Simulation summary

- V<sub>20</sub>B<sub>6</sub>C<sub>3</sub> in Amm2: r²SCAN magnetization M 0.00 μB/atom
- Li<sub>3</sub>PdH<sub>7</sub> in R3m: r²SCAN magnetization M 0.00 μB/atom
- CuFeSeS in Cmm2: r²SCAN magnetization M 0.00 μB/atom
- CsNaIn<sub>2</sub>Te<sub>4</sub> in P4/nbm: r²SCAN+rVV10 magnetization M 0.00 μB/atom
- CaCoF<sub>6</sub> in Fm-3m: r²SCAN+U magnetization M 0.12 μB/atom
- Na<sub>2</sub>B<sub>3</sub> in I4/mmm: r²SCAN+rVV10 magnetization M 0.00 μB/atom
- LiNi<sub>2</sub>Al in Fm-3m: GGA-PBE magnetization M 0.00 μB/atom
- ThScSb in P4/nmm: r²SCAN+rVV10 (remark: the magnetic order is undecided) magnetization M 0.12 μB/atom